Computed values

r2SCAN predicts that Ba3SrIrO6 (R-3c) has a Pugh's ductility index (B/G) of 2.18, a compressional wave velocity of 4.72 km s⁻¹, a S-wave velocity VS of 2.52 km s⁻¹, a mean sound velocity vm of 2.82 km s⁻¹, a Debye temperature of 327 K and a κ_min of 0.83 W m-1 K-1.
r2SCAN+rVV10 gives LiTlAl2Br8 (P-3) a minimum Al–Br interatomic distance of 2.30 Å, a minimum Li–Br interatomic distance of 2.72 Å and a minimum Tl–Br interatomic distance of 3.73 Å.